formula  system  functional  remark  C_Q (e²qQ/h) of ¹⁷O [MHz]  EFG asymmetry parameter η
amorphous InGaZnO4  O atom (of a hydroxyl; neighbours Ga at 1.93 Å (which has 4 O), Ga at 1.95 Å (5 O); H at 0.978 Å; 0.98 Å from the defect) at interstitial H (charge +1; as a hydroxyl; nearest metals Ga at 2.4 Å, Ga at 2.5 Å, Zn at 2.7 Å, Ga at 3.0 Å and Ga at 3.1 Å)  DFT-r2SCAN  such values missed their lab check; a learned potential made the glass  6.39  0.79